MoSi2 (molybdenum disilicide) (I4/mmm, No. 139), C11b crystal, pulled along [001], hydrostatic confining pressure held at 8 GPa, other stresses relaxed, stress and strain exclude the hydrostatic preload / r2SCAN / ε_trans (⊥ load, ⊥ [100]) at ε_axial = +1% -0.2 % / ε_trans (⊥ load, ⊥ [100]) at ε_axial = +2.5% -0.5 % / ε_trans (⊥ load, ⊥ [100]) at ε_axial = +5% -0.9 % / ε_trans (⊥ load, ⊥ [100]) at ε_axial = +7.5% -1.4 % / ε_trans (⊥ load, ⊥ [100]) at ε_axial = +10% -1.8 %
GaAs (gallium arsenide) (F-43m, No. 216), tensile loading in the [211] direction, uniaxial stress state / r2SCAN / ε_trans (⊥ load, ⊥ [01-1]) at ε_axial = +15% -2.5 % / ε_trans (⊥ load, ⊥ [01-1]) at ε_axial = +17.5% -2.8 % / ε_trans (⊥ load, ⊥ [01-1]) at ε_axial = +20% -3.3 % / ε_trans (⊥ load, ⊥ [01-1]) at ε_axial = +22.5% -3.2 %
AlN (aluminum nitride) (P6_3mc, No. 186), periodically ordered alloy containing 1 Sc_Al per 6 Al lattice sites, hexagonal wurtzite, P31m-symmetric Al5ScN6 cell with no net charge, stretched along [0001], free of lateral and shear stress / r2SCAN / lateral strain in the [2-1-10] direction at 1% elongation -0.2 % / lateral strain in the [2-1-10] direction at 2.5% elongation -0.6 % / lateral strain in the [2-1-10] direction at 5% elongation -1.0 % / lateral strain in the [2-1-10] direction at 7.5% elongation -1.4 % / lateral strain in the [2-1-10] direction at 10% elongation -1.7 % / lateral strain in the [2-1-10] direction at 12.5% elongation -2.0 %
Ru2Al3 (I4/mmm, No. 139), Os2Al3 prototype, [001] tensile loading, all other stresses zero / r2SCAN / lateral strain in the [100] direction at 15% elongation -3.2 % / lateral strain in the [100] direction at 16.2% elongation -3.2 % / lateral strain in the [100] direction at 17.5% elongation -3.4 % / lateral strain in the [100] direction at 20% elongation -3.4 %